Calculated properties

rock-salt TmTe in Fm-3m, 4f electrons in the valence / r2SCAN / spin moment of Tm 1.24 μB
hcp Tm / vdW-DF-cx (remark: 4f moments left out) / spin moment of Tm 0.00 μB; vs measured: ordered moment = 7 μB (hexagonal, for Tm, neutron diffraction)